r2SCAN+rVV10 gives CsBi(IO₃)₄ (Cc) a mean atomic volume of 16.9 Å^3/atom.

r2SCAN+rVV10 predicts that TlGa₂S₂ (P-6m2) has a mean atomic volume of 23.1 Å^3/atom.

rev-vdW-DF2 gives CsInTiCl₆ (F-43m) a mean atomic volume of 34.4 Å^3/atom.

r2SCAN+rVV10 gives Ba2TiTaS6 (P-3m1) a mean atomic volume of 23.0 Å^3/atom.

DFT (r2SCAN) predicts that IrO₂Cl (Cmcm) has a mean atomic volume of 17.1 Å^3/atom.

DFT (r2SCAN) predicts that TaSi₂P₂ (R3m) has a mean atomic volume of 19.2 Å^3/atom.

r2SCAN+rVV10 predicts that Y2C2HCl (Cm) has a mean atomic volume of 16.2 Å^3/atom.

DFT (r2SCAN) gives Hf₃Mo₃Ge₂As (P-62m) a mean atomic volume of 17.0 Å^3/atom.

DFT (r2SCAN) predicts that Ca₆PbSBr₆Cl₆ (R-3) has a mean atomic volume of 30.9 Å^3/atom.

DFT (r2SCAN) gives Tl₂AgCuS₂ (P2₁/c) a mean atomic volume of 26.0 Å^3/atom.

DFT (r2SCAN) gives Sr2AlHO3 (I4mm) a mean atomic volume of 12.9 Å^3/atom.

r2SCAN+rVV10 gives In₃SbTe₂ (P-3m1) a mean atomic volume of 29.0 Å^3/atom.